crystal	method	specific resistance [fΩ m²]
Ru (202̄3) GB with a vacancy at the compressed site	LDA (CP2K, on a learned potential's structure)	0.6728
ruthenium (101̄2) grain boundary co-doped with carbon (interstitial site 2) and oxygen (tight substitutional site)	r2SCAN (our DFT code, on a learned potential's structure)	0.6496
Mo Σ13(320) GB with substitutional S at both the large-volume site and the small-volume site	LDA (SIESTA, on a learned potential's structure, basis: double-ζ polarised, mesh ang: 32, reach ang: 12, transmission mesh ang: 130)	0.9421
a Σ9(114) grain boundary in Mo with S in hole 1 and C in hole 3 and S for its tight atom	r2SCAN (CP2K, on a learned potential's structure)	1.648